PBE run on MgZnAl4O8 (space group Cm), neutral oxygen vacancy (site 1 of 8), 28-atom cell finished: mean radial displacement of the defect's first coordination shell (positive outward) = -0.010 Å, maximum host-atom displacement Δr_max = 0.167 Å
PBE run on ordered Mg0.5Zn0.5O (space group Amm2), neutral oxygen vacancy (site 6 of 6), 24-atom cell finished: mean radial displacement of the defect's first coordination shell (positive outward) = -0.025 Å, maximum host-atom displacement Δr_max = 0.542 Å